Simulation summary

When tetragonal Co2ErSi2 in #139 is calculated with r²SCAN, the lightness (L*) is 72, the CIELAB a* (+ red, − green) is 6, the color parameter b* is 4 and the CIELAB chroma C* is 7.
We ran r²SCAN on ScInGe in Cmcm and found that its lightness (L*) is 80, its CIELAB a* (+ red, − green) is -1, its color parameter b* is -1 and its CIELAB chroma C* is 2.
We ran r²SCAN on Nb$_4$Mn$_3$Ru in Pmmm and found that its lightness (L*) is 83, its CIELAB a* (+ red, − green) is -1, its color parameter b* is 2 and its CIELAB chroma C* is 2.
When Mg$_3$Ir$_2$In$_3$ in P$\bar{6}$2m is calculated with r²SCAN, the lightness (L*) is 85, the CIELAB a* (+ red, − green) is 4, the color parameter b* is 5 and the CIELAB chroma C* is 6.
When Hf$_3$PdPt$_2$Zn$_2$Al in Amm2 is calculated with r²SCAN, the lightness (L*) is 80, the CIELAB a* (+ red, − green) is -3, the color parameter b* is 2 and the CIELAB chroma C* is 3.
When La$_2$CuAl$_3$ in P6$_3$/mmc is calculated with r²SCAN, the lightness (L*) is 84, the CIELAB a* (+ red, − green) is -3, the color parameter b* is 2 and the CIELAB chroma C* is 3.
We ran r²SCAN on Ca$_2$IrPdSn$_4$ in Amm2 and found that its lightness (L*) is 75, its CIELAB a* (+ red, − green) is 2, its color parameter b* is 0.00 and its CIELAB chroma C* is 2.
We ran r²SCAN on RhSn$_3$ in Cmce and found that its lightness (L*) is 82, its CIELAB a* (+ red, − green) is 0.00, its color parameter b* is 1 and its CIELAB chroma C* is 1.
When Ba$_3$Au$_9$Sn$_2$ in Immm is calculated with r²SCAN, the lightness (L*) is 83, the CIELAB a* (+ red, − green) is -1, the color parameter b* is 7 and the CIELAB chroma C* is 8.
When Ca3LaGa2 in Pmc21 is calculated with r²SCAN, the lightness (L*) is 79, the CIELAB a* (+ red, − green) is 0.00, the color parameter b* is 7 and the CIELAB chroma C* is 7.
We ran r²SCAN on PtAl$_4$Ge in P4/mmm and found that its lightness (L*) is 75, its CIELAB a* (+ red, − green) is -4, its color parameter b* is -9 and its CIELAB chroma C* is 10.
When Zr$_4$AlC$_2$S in P$\bar{6}$m2 is calculated with r²SCAN, the lightness (L*) is 71, the CIELAB a* (+ red, − green) is 2, the color parameter b* is 0.00 and the CIELAB chroma C* is 2.
When SrPdAgSi2 in I-4m2 is calculated with r²SCAN, the lightness (L*) is 76, the CIELAB a* (+ red, − green) is 3, the color parameter b* is 14 and the CIELAB chroma C* is 14.
We ran r²SCAN on CoIr$_3$ in P$\bar{6}$m2 and found that its lightness (L*) is 87, its CIELAB a* (+ red, − green) is 0.00, its color parameter b* is 2 and its CIELAB chroma C* is 2.
We ran r²SCAN on RuRh6Zn in P4/mmm and found that its lightness (L*) is 91, its CIELAB a* (+ red, − green) is 1, its color parameter b* is 3 and its CIELAB chroma C* is 3.
When W$_5$N$_6$ in P6$_3$/mcm is calculated with r²SCAN, the lightness (L*) is 75, the CIELAB a* (+ red, − green) is -1, the color parameter b* is 4 and the CIELAB chroma C* is 4.
When Au8Ga3 in Cmmm is calculated with r²SCAN, the lightness (L*) is 92, the CIELAB a* (+ red, − green) is -2, the color parameter b* is 10 and the CIELAB chroma C* is 10.
We ran r²SCAN on NpSi in Pnma and found that its lightness (L*) is 73, its CIELAB a* (+ red, − green) is 0.00, its color parameter b* is 0.00 and its CIELAB chroma C* is 1.
We ran r²SCAN on Ni$_2$TaIn in P4/mmm and found that its lightness (L*) is 74, its CIELAB a* (+ red, − green) is -2, its color parameter b* is -2 and its CIELAB chroma C* is 3.
When Ho$_2$Mo$_2$C$_3$ in C2/m is calculated with r²SCAN, the lightness (L*) is 71, the CIELAB a* (+ red, − green) is 1, the color parameter b* is 0.00 and the CIELAB chroma C* is 1.
We ran r²SCAN on Ba$_2$SrPd$_2$ in P4/mbm and found that its lightness (L*) is 75, its CIELAB a* (+ red, − green) is -5, its color parameter b* is 4 and its CIELAB chroma C* is 7.
When W$_7$Mo$_5$ in Cmmm is calculated with r²SCAN, the lightness (L*) is 80, the CIELAB a* (+ red, − green) is 0.00, the color parameter b* is 2 and the CIELAB chroma C* is 2.
We ran r²SCAN on SrAg4Bi2 in R-3m and found that its lightness (L*) is 77, its CIELAB a* (+ red, − green) is -1, its color parameter b* is 6 and its CIELAB chroma C* is 6.
When Pd$_3$Pt$_2$Zn$_3$ in Immm is calculated with r²SCAN, the lightness (L*) is 83, the CIELAB a* (+ red, − green) is -1, the color parameter b* is 4 and the CIELAB chroma C* is 4.
We ran r²SCAN on PtCu$_2$Au$_8$ in C2/m and found that its lightness (L*) is 81, its CIELAB a* (+ red, − green) is 1, its color parameter b* is 6 and its CIELAB chroma C* is 6.
We ran r²SCAN on LaAg$_2$Si$_2$ in I4/mmm and found that its lightness (L*) is 73, its CIELAB a* (+ red, − green) is -1, its color parameter b* is -3 and its CIELAB chroma C* is 3.
When ScZr$_2$Au$_6$ in C2/m is calculated with r²SCAN, the lightness (L*) is 76, the CIELAB a* (+ red, − green) is -1, the color parameter b* is 4 and the CIELAB chroma C* is 4.
When YSc$_3$Rh$_4$ in R$\bar{3}$m is calculated with r²SCAN, the lightness (L*) is 73, the CIELAB a* (+ red, − green) is 6, the color parameter b* is 20 and the CIELAB chroma C* is 21.
When Sr2Zn4Ga in P21/m is calculated with r²SCAN, the lightness (L*) is 82, the CIELAB a* (+ red, − green) is 0.00, the color parameter b* is 2 and the CIELAB chroma C* is 2.
We ran r²SCAN on Hf$_4$Rh$_7$Si$_6$ in Im$\bar{3}$m and found that its lightness (L*) is 77, its CIELAB a* (+ red, − green) is 6, its color parameter b* is -1 and its CIELAB chroma C* is 6.
We ran r²SCAN on LaYGaAl in F$\bar{4}$3m and found that its lightness (L*) is 83, its CIELAB a* (+ red, − green) is 1, its color parameter b* is 0.00 and its CIELAB chroma C* is 1.
When Ba$_2$Zn$_3$Al in Cm is calculated with r²SCAN, the lightness (L*) is 76, the CIELAB a* (+ red, − green) is 2, the color parameter b* is 2 and the CIELAB chroma C* is 3.